Computed values

crystal; symmetry; theory; modulus of rigidity (G) [GPa]; Young modulus [GPa]
Li2HgAl2S5; C2; r²SCAN; 23; 59
GeSiO4; C2; r²SCAN; 30; 67
Cu3WO6; No. 205; r²SCAN; 58; 151
NiGaGe; No. 166; r²SCAN; 41; 110
Zr3Be2Pb2Si2; No. 164; r²SCAN; 58; 144
HfCoGe; Pnma; r²SCAN; 78; 202
Ba3VO5; No. 123; r²SCAN; 49; 127
K2BeH4; Pnma; r²SCAN; 15; 36